First-principles data

otherwise hydrogen-terminated Si(001) 2x1 surface with rebonded SB-type steps, reaction Si2H6(g) → SiH3* + SiH3* (dissociative adsorption) at two neighbouring rebonded atoms at a step's foot (bare Si and bare Si), 4.73 nm² surface cell by r²SCAN+rVV10 (remark: this method missed its lab check on barriers) -> surface reaction barrier from the adsorbed reactant, E_act 0.27 eV, ETS relative to separated reactants -0.12 eV, ΔE‡_rev 2.62 eV, max(Ej − Ei) over all states i and later states j of the reaction path 0.27 eV
α-cristobalite SiO₂(101) terminated by 4.9 non-geminal single silanol groups per nm², reaction O-Mo(NtBu)2(NMe2)* + H2O + H2O → O-Mo(NtBu)2(OH)* + HNMe2 + H2O (co-reactant's ligand exchange; following O-H* + Mo(NtBu)2(NMe2)2 → O-Mo(NtBu)2(NMe2)* + HNMe2; the grafted Mo is bonded to one O of the surface), 1.63 nm² surface cell by HSE06-D3(BJ)//r²SCAN+rVV10 (remark: r2SCAN+rVV10 missed its lab check on barriers) -> surface reaction barrier from the adsorbed reactant, E_act 0.06 eV, ETS relative to separated reactants -0.55 eV, reverse activation energy from the adsorbed products 0.72 eV, overall kinetic barrier for reaction and desorption (largest cumulative climb between any state and a later one) 1.53 eV